| Crystal | Symmetry | Case | Functional | E_vac − E_VBM [eV] |
|---|---|---|---|---|
| SnGe2Se2Te(0 1 0) surface | Cmc21, orthorhombic | 9.1 Å slab | HSE06 | 4.70 |
| AgPS(1 0 0) surface | Pnma, orthorhombic | 5.9 Å slab | HSE06 | 5.01 |